{"formula": "Si(100)-(2×1), with one H on each dimer atom", "case": "band of the scissor of CH2 bonded to C and Si (one mode per cell) at the reacting site after the step Si-H* + Si(nPr)(OMe)3 → Si-Si(nPr)(OMe)2* + MeOH, 1.2 nm² cell", "xc": "DFT-PBEsol", "remark": "the product may have lower forms", "harmonic wavenumber [cm-1]": 1363}
{"formula": "β-silicon nitride", "sg": "P6₃/m", "case": "C–vacancy defect pair (C_Si–V_Si), charge -4, C1 symmetry, local vibrational mode: the highest of 2 found about its light atoms, mainly a stretch of N-C", "xc": "RPBE at r2SCAN's lattice", "remark": "the structure may be metastable in r2SCAN; further local modes may be missing", "harmonic wavenumber [cm-1]": 1677}
{"formula": "OH-terminated α-cristobalite SiO₂(101) with 4.9 single Si-OH groups per nm²", "case": "band of the rock of CH3 bonded to O (6 modes per cell) at the reacting site after the step O-H* + Hf(OMe)4 → O-Hf(OMe)3* + MeOH, supercell cross-section 1.6 nm²", "xc": "r2SCAN+rVV10", "remark": "such values missed their lab check in r2SCAN+rVV10; the product may have lower forms", "harmonic wavenumber (intensity-weighted mean) [cm-1]": 1184, "harmonic wavenumber with D in place of H [cm-1]": 916}